Computed values

compound  space group  system  theory  result  measured
chromous phosphate (Cr3(PO4)2)  P21/c  -  r2SCAN+U  incompressibility 104 GPa  -
(1 1 0) SrMg8Zn4 surface  I4/mmm  -  DFT-r2SCAN  surface energy γ 0.88 J m-2  -
stannite-type copper magnesium tin sulfide  -  -  DFT-HSE06  calculated energy band gap 1.48 eV  band gap 1.6 eV
YCo3Ni2  P6/mmm  -  DFT-r2SCAN  D_calc 7.78 g cm⁻³; energy above the lowest-energy combination of other phases 49 meV per atom; E_coh 4.75 eV/atom; DOS at the Fermi level 0.90 per eV per atom  -
La4Rh3Au  Pmm2  -  DFT-r2SCAN  incompressibility 79 GPa  -
CaThNb2O8  C2  -  DFT-r2SCAN  enthalpy of formation -3.39 eV/atom  -
Nb2Ni7  C2/m  (13-1) surface, no spin  DFT-r2SCAN  surface energy γ 2.65 J m-2  -
(1 2 1) Mn2Ga3 surface  P4/m  -  DFT-r2SCAN  nitrogen adsorption energy calculated with the r²SCAN functional 0.17 eV  -
TiTaSnC  P63mc  -  DFT-r2SCAN  incompressibility 167 GPa  -
Na3Mg2F7  I4/mmm  -  DFT-HSE06  calculated energy band gap 8.28 eV  -
CsK2Au3Sb2  R-3m  C_{i}  the study of a defect (r2SCAN+rVV10, against HSE06's band edges)  defect formation energy at mid-gap under the most favorable growth conditions 3.97 eV; ΔE_f of the interstitial (E_F at mid-gap, μ of the pure element) 3.97 eV  -
yttrium indium oxide (YInO3)  P63cm  -  HSE06 (on a learned potential's structures, which DFT didn't relax again where its forces were small, with any size correction from that potential's own relaxations, and in HSE06's lattice)  lowest barrier to long-range interstitial Cu migration with the HSE06 hybrid functional 0.739 eV  -